Simulation summary

N-substituted 4H-SiC (P63mc, dopant concentration 3.8×10²⁰ cm⁻³, 0.781% of Si positions), periodic supercell, dopant charge state q = 0, k site next to 4 C, undoped r2SCAN cell parameters, site point group C_s, SOC not included
functional: LAK on r2SCAN geometries
remark: not checked against measurements; another form is close in energy, and other methods may prefer it
fraction of the conduction band edge state on nitrogen: 1.1 %
conduction-band-edge spin splitting ΔE_c (minority − majority): 0.011 eV